MnFe2 [Fmmm] (+4.5% shear strain between [001] and [100]) was studied in PW91, where its electronic DOS in a window of about ±0.2 eV centered on the Fermi energy equals 1.102 states/eV per atom, its ⟨v_F⟩ equals 2.966 10⁵ m/s, its spin polarisation near the Fermi level equals 51.73 %, its max. atomic spin moment m_s equals 2.285 μB, its strain energy equals 9.698 meV atom⁻¹ and its shear stress σ_s equals 5.754 GPa.